FeB7As8O32 (I-4); r2SCAN+U (remark: the magnetic order is undecided); maximum local moment m_max: 3.80 Bohr magnetons; saturation magnetisation μ_0M_s: 0.10 T; energy change from FM to the most stable non-FM ordering: 0.0 meV per magnetic atom
KCu3Co4Mn2O12 (P321); r2SCAN+U (remark: the magnetic order is undecided); maximum local moment m_max: 2.63 Bohr magnetons; saturation magnetisation μ_0M_s: 0.28 T; energy change from FM to the most stable non-FM ordering: 0.0 meV per magnetic atom
CrCo7As24 (R-3, no. 148); DFT (r2SCAN) (remark: the magnetic order is undecided); maximum local moment m_max: 2.60 Bohr magnetons; saturation magnetisation μ_0M_s: 0.00 T; absolute spin polarisation at the Fermi level: 0.00 %; energy change from FM to the most stable non-FM ordering: -1 meV per magnetic atom
TiTaSb3S4 (P1); r2SCAN+D4 (remark: the magnetic order is undecided); maximum local moment m_max: 0.46 Bohr magnetons; saturation magnetisation μ_0M_s: 0.03 T; absolute spin polarisation at the Fermi level: 16 %
Fe5O8 (C2/m, no. 12); r2SCAN+U; maximum local moment m_max: 3.89 Bohr magnetons; saturation magnetisation μ_0M_s: 0.33 T; energy change from FM to the most stable non-FM ordering: -262 meV per magnetic atom
Ba6MgNi2W3O18 (I4/mmm); DFT (r2SCAN); maximum local moment m_max: 1.68 Bohr magnetons; saturation magnetisation μ_0M_s: 0.00 T; energy change from FM to the most stable non-FM ordering: -17 meV per magnetic atom
Ho8Ir7Si (Pm-3m, no. 221); DFT (r2SCAN) (remark: 4f moments left out; the magnetic order is undecided); maximum local moment m_max: 0.19 Bohr magnetons; saturation magnetisation μ_0M_s: 0.00 T; absolute spin polarisation at the Fermi level: 0.00 %; energy change from FM to the most stable non-FM ordering: -1 meV per magnetic atom
Ba2ScZrSn2 (P-4m2); r2SCAN+rVV10; maximum local moment m_max: 0.88 Bohr magnetons; saturation magnetisation μ_0M_s: 0.00 T; absolute spin polarisation at the Fermi level: 0.00 %; energy change from FM to the most stable non-FM ordering: -12 meV per magnetic atom
Zn13TiO14 (P1, no. 1); DFT (r2SCAN) (remark: the magnetic order is undecided); maximum local moment m_max: 0.66 Bohr magnetons; saturation magnetisation μ_0M_s: 0.04 T; absolute spin polarisation at the Fermi level: 11 %; energy change from FM to the most stable non-FM ordering: 0.0 meV per magnetic atom
Fe4CoGeAs3 (Cm, no. 8); DFT (r2SCAN) (remark: the magnetic order is undecided); maximum local moment m_max: 2.82 Bohr magnetons; saturation magnetisation μ_0M_s: 1.01 T; absolute spin polarisation at the Fermi level: 14 %
SmNiO3 (R-3); hybrid DFT (HSE06) (remark: 4f moments left out); maximum local moment m_max: 1.60 Bohr magnetons; saturation magnetisation μ_0M_s: 0.22 T; energy change from FM to the most stable non-FM ordering: 3 meV per magnetic atom
TiCuH (P4/nmm, no. 129); r2SCAN+rVV10; maximum local moment m_max: 0.31 Bohr magnetons; saturation magnetisation μ_0M_s: 0.00 T; absolute spin polarisation at the Fermi level: 0.00 %; energy change from FM to the most stable non-FM ordering: -6 meV per magnetic atom